optB88-vdW//rev-vdW-DF2 run on CH2 adsorbed on Ru(0001) precovered with 3.1 Me-amd per nm², 1.59 nm² cell, Me-amd: N,N'-dimethylacetamidinate (remark: the same calculation in rev-vdW-DF2 missed its lab check on clean surfaces) finished: formation energy referenced to gas-phase CH4 and H2 = 0.71 eV